Simulation summary

| Formula | Symmetry | Case | Theory | Result |
|---|---|---|---|---|
| Ta3Nb2C5 | R-3m | -1% uniaxial strain along [11-20] | PBEsol | mean transverse strain 0.235 % |
| orthorhombic ordered AlP0.4As0.6 | Imm2 | - | GFN1-xTB (tight binding) | elastic Debye temperature 377.4 K |
| rhombohedral Na2Nb2O3S3 | R3 | - | PBE | volume 17.1 Å³ per atom |
| tetragonal Ca5OS4 | I4/mmm | - | LDA | volume 20.4 Å³ per atom |